Calculated properties

crystal  symmetry  case  method  result
orthorhombic Pd$_{3}$Ag$_{4}$  Immm, #71  -  PET-MAD-S 1.6 (machine-learned potential)  shear modulus (Hill average) 40.01 GPa; Young's modulus (Hill average) 107.6 GPa; Poisson's ratio (Hill average) 0.345; longitudinal speed of sound in a polycrystal 3.925 km/s; transverse speed of sound in a polycrystal 1.911 km/s; elastic Debye temperature 252.3 K
hexagonal Cr$_{3}$GaC$_{2}$  P6$_{3}$/mmc, #194  neutral vacant Cr site (6-fold site), 48-atom cell  DFT-r2SCAN  density of states within about 0.4 eV of the Fermi level 0.452 states/eV per atom; spin polarisation near the Fermi level 49.92 %; net spin moment of the cell 38.09 μB; largest spin moment on one atom 1.923 μB
monoclinic SrY$_{2}$Ni$_{4}$Ga$_{2}$ (001) surface  C2/m, #12  7.8 Å film  vdW-DF2  work function 3.44 eV
ZrZnGa2  P4/mmm  neutral Zr vacancy, 32-atom cell  DFT-HSE06  density of states within about 0.4 eV of the Fermi level 0.259 states/eV per atom
trigonal Cd$_{8}$Te$_{3}$Se$_{4}$S  P3m1, #156  -  PET-OMAD-S+D3(BJ) (machine-learned potential)  bulk modulus 52 GPa
monoclinic Sn$_{3}$O$_{4}$  P2$_{1}$/c, #14  2D sheet, 1 layer  HSE06+D3  calculated smallest direct gap 3.729 eV
cubic Ti$_{3}$AlC  Pm$\bar{3}$m, #221  Zr-on-Ti substitution, 1 in 24  r²SCAN+D3(BJ)-ATM+SOC  density of states within about 0.4 eV of the Fermi level 0.629 states/eV per atom
tetragonal Hf$_{5}$NbB$_{4}$  P4/m, #83  -  DFT (LDA)  calculated band gap 0.00 eV